Calculated properties

[r2SCAN] amorphous In-Ga-Zn oxide (In:Ga:Zn = 1:1:4), O atom (bonded to 4 Zn at 1.93 to 2.04 Å), defect-free, quenched sample 2 (remark: such values missed their lab check; a learned potential made the glass): oxygen-17 quadrupolar coupling C_Q = 1.73 MHz, ηQ = 0.67